ωB97M-V//r²SCAN+rVV10 run on α-cristobalite SiO2(101) with 4.9 single silanols per nm², reaction O-H* + O-HfCl3* → (O)2HfCl2* + HCl (later ligand exchange; following O-H* + HfCl4 → O-HfCl3* + HCl; the grafted Hf is bonded to one O and one OH of the surface), 1.63 nm² cell (remark: r2SCAN+rVV10 missed its lab check on barriers) finished: energy barrier = 0.81 eV, reverse reaction barrier relative to the adsorbed product state = 0.27 eV, overall reaction barrier, maximum energy rise from any state to a subsequent state, including product desorption = 0.81 eV
rev-vdW-DF2//r²SCAN+rVV10 run on bare ruthenium(0001), reaction Mo(NtBu)2(NMe2)2 → Mo(NtBu)2(NMe2)* + NMe2* (Mo(NtBu)2(NMe2)2 = bis(tert-butylimido)bis(dimethylamido)molybdenum), 1.57 nm² surface unit cell (remark: r2SCAN+rVV10 missed its lab check on barriers; a higher saddle may lie on the way; the saddle covers only part of the step; the saddle may be that of another motion) finished: E_TS − E_IS, with the adsorbed state as initial state (IS) = 0.02 eV, E_TS − E(separated reactants) = -3.36 eV, max ΔE‡ from a minimum on the path = 0.11 eV
HSE06-D3(BJ)//r²SCAN+rVV10 run on Ge(100) (2×1) surface with two H per dimer, one on each dimer atom, reaction Ge-H* + Hf(NMe2)4 → Ge-NMe2* + HfH(NMe2)3 (ligand's swap with surface hydrogen), surface cell area 1.28 nm² (remark: not checked against measurements; a lower path may exist) finished: surface reaction barrier from the adsorbed reactant, E_act = 0.94 eV, saddle-point energy relative to the separated reactants = 0.10 eV, reverse reaction barrier relative to the adsorbed product state = 0.19 eV, overall reaction barrier, maximum energy rise from any state to a subsequent state, including product desorption = 1.68 eV
HSE06-D3(BJ)//r²SCAN+rVV10 run on clean Ge-terminated Si(001)-(2×1) (three Ge layers), reaction Ge2H6(g) → GeH3* + GeH3* (dissociative adsorption; the two halves go to facing atoms of two dimer rows) at whichever two nearby dimer atoms give the lowest path (bare Ge and bare Ge), surface cell area 2.36 nm² (remark: r2SCAN+rVV10 missed its lab check on barriers) finished: surface reaction barrier from the adsorbed reactant, E_act = 0.60 eV, saddle-point energy relative to the separated reactants = -0.17 eV, reverse barrier = 1.44 eV, E_a,overall (largest energy increase from any state to a later one) = 0.60 eV
rev-vdW-DF2//r²SCAN+rVV10 run on bare molybdenum(110), reaction HfCp(OMe)3 → Hf(OMe)3* + C5H5* (HfCp(OMe)3 = (cyclopentadienyl)trimethoxohafnium), 1.12 nm² surface unit cell (remark: r2SCAN+rVV10 missed its lab check on barriers; from a constrained structure, not a true saddle) finished: E_TS − E_IS, with the adsorbed state as initial state (IS) = 0.95 eV, E_TS − E(separated reactants) = -1.95 eV
rev-vdW-DF2//r²SCAN+rVV10 run on β-phase Si3N4(0001) with surface group densities of 6.0 nm⁻² (NH2) and 6.0 nm⁻² (NH), reaction N-H* + Si2Cl6 → N-Si(SiCl3)Cl2* + HCl (first ligand exchange; SiCl3 = trichlorosilyl), surface cell area 1.50 nm² (remark: r2SCAN+rVV10 missed its lab check on barriers) finished: surface reaction barrier from the adsorbed reactant, E_act = 0.65 eV, saddle-point energy relative to the separated reactants = -0.03 eV
HSE06-D3(BJ)//r²SCAN+rVV10 run on CH3-passivated Si(111) with one CH3 per outermost Si atom, etch step (*Si)3Si(CH3) + H2O(g) + H2O(g) → (*Si)3Si(OH) + CH4(g) + H2O(g) (H2O replacing CH3, with a second H2O as the proton's relay), 1.15 nm² supercell (remark: r2SCAN+rVV10 missed its lab check on barriers) finished: E(TS) − E(adsorbed reactants) = 3.44 eV, relative TS energy (separated reactants = 0) = 2.99 eV, activation energy of the reverse reaction starting from the adsorbed products = 4.17 eV
rev-vdW-DF2//r²SCAN+rVV10 run on clean (100) surface of TiN, reaction Ru(C6H6)(chd) → Ru(chd)* + C6H6* (and then C6H6 leaves to the gas; Ru(C6H6)(chd) = (benzene)(1,3-cyclohexadiene)ruthenium), 1.16 nm² surface unit cell (remark: r2SCAN+rVV10 missed its lab check on barriers; a higher saddle may lie on the way; the adsorbed molecule has a nearly broken bond) finished: E_TS − E_IS, with the adsorbed state as initial state (IS) = 0.21 eV